r2SCAN with spin–orbit coupling run on SnMo6Se8 Chevrel phase, r2SCAN structure finished: ⟨v_F⟩ = 1.83 ×10⁵ m/s